DFT results

| Compound | Case | Method | Remark | Activation barrier (from the adsorbed state) [eV] | Transition-state energy (relative to the separated reactants) [eV] |
|---|---|---|---|---|---|
| amorphous SiO2 with 4.1×10¹⁴ OH/cm² | reaction O-H* + AlHMe2 → O-AlHMe* + CH4 (AlHMe2 = hydridodimethylaluminium), 1.45 nm² cell | optB88-vdW//r²SCAN+rVV10 | r2SCAN+rVV10 missed its lab check on barriers; one patch of a glass that a learned potential made; the slab has a lower form | 0.38 | -0.92 |